RPBE predicts that Cu adatom (single) on Cu(100), top layer Cu_3Al in composition (remark: not checked against measurements; the added element's arrangement is assumed) has an Ed (hopping, easiest direction) of 0.544 eV and an adatom–substrate atom exchange barrier of 0.818 eV. RPBE gives an isolated Cu adatom on Mo(110) whose top layer contains Ti at a fraction of 1/4 (remark: not checked against measurements; the added element's arrangement is assumed) an Ed (hopping, easiest direction) of 0.357 eV.